Relaxed structures from a DFT study of H2 adsorbed on Al/Ru-terminated RuAl(110)

They can include metastable forms and reference structures, such as a clean host or a free molecule. Learned potentials proposed many of the starting structures, and made any amorphous part.

A slab (Al32H2Ru32), relaxed in rev-vdW-DF2 with the first 32 atoms held:
66
Lattice="10.3674 0 0 -3.4558 9.7744 0 0 0 22.5" pbc="T T F"
Ru 0.864 1.222 6
Al 3.456 1.222 6
Ru 6.048 1.222 6
Al 8.639 1.222 6
Al 0 3.665 6
Ru 2.592 3.665 6
Al 5.184 3.665 6
Ru 7.776 3.665 6
Ru -0.864 6.109 6
Al 1.728 6.109 6
Ru 4.32 6.109 6
Al 6.912 6.109 6
Al -1.728 8.553 6
Ru 0.864 8.553 6
Al 3.456 8.553 6
Ru 6.048 8.553 6
Al 0 0 8.116
Ru 2.592 0 8.116
Al 5.184 0 8.116
Ru 7.776 0 8.116
Ru -0.864 2.444 8.116
Al 1.728 2.444 8.116
Ru 4.32 2.444 8.116
Al 6.912 2.444 8.116
Al -1.728 4.887 8.116
Ru 0.864 4.887 8.116
Al 3.456 4.887 8.116
Ru 6.048 4.887 8.116
Ru -2.592 7.331 8.116
Al 0 7.331 8.116
Ru 2.592 7.331 8.116
Al 5.184 7.331 8.116
Ru 0.855 1.224 10.21
Al 3.447 1.218 10.209
Ru 6.042 1.226 10.21
Al 8.634 1.215 10.21
Al 0.004 3.671 10.227
Ru 2.589 3.667 10.218
Al 5.185 3.675 10.21
Ru 7.781 3.658 10.21
Ru -0.861 6.107 10.219
Al 1.724 6.104 10.226
Ru 4.315 6.117 10.21
Al 6.91 6.1 10.209
Ru 6.054 8.549 10.21
Al -1.72 8.557 10.21
Ru 0.873 8.551 10.21
Al 3.461 8.56 10.21
Ru 2.592 0.002 12.305
Al 5.18 0.002 12.338
Ru 7.776 0 12.304
Ru 4.324 2.439 12.286
Al 6.907 2.447 12.338
Ru 9.485 2.418 12.293
Al 1.723 2.452 12.339
Al -1.719 4.886 12.339
Al 3.45 4.888 12.338
Ru 6.048 4.888 12.305
Al 0.002 7.326 12.338
Al 5.187 7.329 12.338
Ru 7.77 7.334 12.286
Ru 2.61 7.356 12.293
Al -3.451 9.772 12.338
Ru 0.866 4.891 12.444
H 0.601 4.515 14.099
H 1.147 5.285 14.092

A slab (Al32H2Ru32), relaxed in rev-vdW-DF2 with the first 32 atoms held:
66
Lattice="10.3674 0 0 -3.4558 9.7744 0 0 0 22.5" pbc="T T F"
Ru 0.864 1.222 6
Al 3.456 1.222 6
Ru 6.048 1.222 6
Al 8.639 1.222 6
Al 0 3.665 6
Ru 2.592 3.665 6
Al 5.184 3.665 6
Ru 7.776 3.665 6
Ru -0.864 6.109 6
Al 1.728 6.109 6
Ru 4.32 6.109 6
Al 6.912 6.109 6
Al -1.728 8.553 6
Ru 0.864 8.553 6
Al 3.456 8.553 6
Ru 6.048 8.553 6
Al 0 0 8.116
Ru 2.592 0 8.116
Al 5.184 0 8.116
Ru 7.776 0 8.116
Ru -0.864 2.444 8.116
Al 1.728 2.444 8.116
Ru 4.32 2.444 8.116
Al 6.912 2.444 8.116
Al -1.728 4.887 8.116
Ru 0.864 4.887 8.116
Al 3.456 4.887 8.116
Ru 6.048 4.887 8.116
Ru -2.592 7.331 8.116
Al 0 7.331 8.116
Ru 2.592 7.331 8.116
Al 5.184 7.331 8.116
Ru 0.858 1.23 10.21
Al 3.453 1.215 10.21
Ru 6.049 1.22 10.218
Al 8.634 1.218 10.226
Al 0.003 3.673 10.21
Ru 2.595 3.663 10.21
Al 5.19 3.67 10.21
Ru 7.782 3.664 10.21
Ru -0.871 6.114 10.21
Al 1.722 6.104 10.21
Ru 4.31 6.112 10.21
Al 6.902 6.106 10.21
Ru 0.867 8.547 10.21
Al -1.729 8.563 10.21
Al 3.457 8.558 10.226
Ru 6.042 8.556 10.218
Ru 2.589 0.002 12.305
Al 5.188 0.001 12.338
Al 10.357 0.003 12.338
Al 1.729 2.443 12.338
Ru 4.312 2.449 12.287
Al 6.912 2.439 12.338
Ru -0.849 2.471 12.294
Ru 0.861 4.889 12.303
Al 3.457 4.887 12.338
Ru 6.045 4.889 12.305
Al 8.633 4.892 12.338
Ru -2.589 7.329 12.287
Al -0.006 7.336 12.338
Ru 2.571 7.308 12.294
Al 5.178 7.339 12.338
Ru 7.772 0.001 12.441
H 8.045 0.389 14.091
H 4.043 9.388 14.09

A slab (Al32H2Ru32), relaxed in rev-vdW-DF2 with the first 32 atoms held:
66
Lattice="10.3674 0 0 -3.4558 9.7744 0 0 0 22.5" pbc="T T F"
Ru 0.864 1.222 6
Al 3.456 1.222 6
Ru 6.048 1.222 6
Al 8.639 1.222 6
Al 0 3.665 6
Ru 2.592 3.665 6
Al 5.184 3.665 6
Ru 7.776 3.665 6
Ru -0.864 6.109 6
Al 1.728 6.109 6
Ru 4.32 6.109 6
Al 6.912 6.109 6
Al -1.728 8.553 6
Ru 0.864 8.553 6
Al 3.456 8.553 6
Ru 6.048 8.553 6
Al 0 0 8.116
Ru 2.592 0 8.116
Al 5.184 0 8.116
Ru 7.776 0 8.116
Ru -0.864 2.444 8.116
Al 1.728 2.444 8.116
Ru 4.32 2.444 8.116
Al 6.912 2.444 8.116
Al -1.728 4.887 8.116
Ru 0.864 4.887 8.116
Al 3.456 4.887 8.116
Ru 6.048 4.887 8.116
Ru -2.592 7.331 8.116
Al 0 7.331 8.116
Ru 2.592 7.331 8.116
Al 5.184 7.331 8.116
Ru 0.861 1.224 10.219
Al 3.457 1.231 10.21
Ru 6.053 1.214 10.21
Al 8.643 1.227 10.226
Al -0.004 3.66 10.225
Ru 2.587 3.673 10.21
Al 5.183 3.656 10.21
Ru 7.779 3.663 10.219
Ru -0.855 6.107 10.21
Al 1.733 6.116 10.21
Ru 4.326 6.105 10.21
Al 6.92 6.113 10.21
Al -1.736 8.548 10.21
Al 3.451 8.545 10.21
Ru 0.858 8.557 10.21
Ru 6.039 8.555 10.21
Al 5.18 0.003 12.338
Al 10.364 0.006 12.338
Al 1.721 2.445 12.338
Ru 4.32 2.443 12.306
Al 6.919 2.442 12.338
Al -1.724 4.88 12.338
Ru 0.882 4.912 12.292
Al 3.46 4.884 12.338
Ru 6.043 4.89 12.286
Ru -2.591 7.33 12.306
Al -0.003 7.333 12.338
Ru 2.592 7.331 12.304
Al 5.188 7.328 12.338
Ru 4.302 9.749 12.293
Ru -0.859 9.771 12.286
Ru -0.864 2.443 12.442
H 9.229 2.057 14.093
H -0.59 2.827 14.093

A slab (Al32H2Ru32), relaxed in rev-vdW-DF2 with the first 32 atoms held:
66
Lattice="10.3674 0 0 -3.4558 9.7744 0 0 0 22.5" pbc="T T F"
Ru 0.864 1.222 6
Al 3.456 1.222 6
Ru 6.048 1.222 6
Al 8.639 1.222 6
Al 0 3.665 6
Ru 2.592 3.665 6
Al 5.184 3.665 6
Ru 7.776 3.665 6
Ru -0.864 6.109 6
Al 1.728 6.109 6
Ru 4.32 6.109 6
Al 6.912 6.109 6
Al -1.728 8.553 6
Ru 0.864 8.553 6
Al 3.456 8.553 6
Ru 6.048 8.553 6
Al 0 0 8.116
Ru 2.592 0 8.116
Al 5.184 0 8.116
Ru 7.776 0 8.116
Ru -0.864 2.444 8.116
Al 1.728 2.444 8.116
Ru 4.32 2.444 8.116
Al 6.912 2.444 8.116
Al -1.728 4.887 8.116
Ru 0.864 4.887 8.116
Al 3.456 4.887 8.116
Ru 6.048 4.887 8.116
Ru -2.592 7.331 8.116
Al 0 7.331 8.116
Ru 2.592 7.331 8.116
Al 5.184 7.331 8.116
Ru 0.853 1.225 10.21
Al 3.446 1.218 10.209
Ru 6.04 1.227 10.21
Al 8.632 1.216 10.209
Al 0.002 3.673 10.227
Ru 2.587 3.669 10.218
Al 5.183 3.676 10.21
Ru 7.779 3.659 10.21
Ru -0.863 6.109 10.218
Al 1.722 6.105 10.226
Ru 4.312 6.118 10.21
Al 6.908 6.101 10.209
Ru 6.051 8.55 10.21
Al -1.722 8.558 10.21
Ru 0.871 8.551 10.21
Al 3.459 8.561 10.21
Ru 2.59 0.003 12.306
Al 5.178 0.004 12.338
Ru 7.773 0.003 12.303
Ru 4.32 2.44 12.286
Al 6.903 2.449 12.338
Ru 9.481 2.418 12.292
Al 1.719 2.453 12.338
Al -1.722 4.887 12.338
Al 3.447 4.889 12.338
Ru 6.046 4.89 12.306
Al -0.001 7.327 12.337
Al 5.184 7.331 12.338
Ru 7.768 7.335 12.286
Ru 2.607 7.357 12.293
Al -3.453 9.773 12.338
Ru 0.861 4.891 12.443
H 0.588 4.513 14.097
H 1.138 5.28 14.094
